First-principles data

- OH/Mo(321) with 1.8 acac nm⁻² preadsorbed, 1.67 nm² cell, acac: acetylacetonate: rev-vdW-DF2 (remark: the layer has a lower arrangement that the search missed) shortest O–Mo bond length between adsorbate and surface 2.12 Å, oxygen–hydrogen bond length in the adsorbate 0.98 Å